First-principles data

r2SCAN on r2SCAN+rVV10 geometries gives a surface Cu atom (bonded to H and 8 Cu; level with the adsorbate-free surface's top heavy atom; one of 3 alike) beside reacted HCl (split into Cl (on Cu) and H (on Cu)) on uncovered (100) face of copper (coverage 0.99 × 10¹⁴ cm⁻²) (remark: other products may be lower) a Bader effective charge of copper in the ground state of 0.06 e and a q_Bader(Cu) with the core hole (hole charge included) of 0.52 e.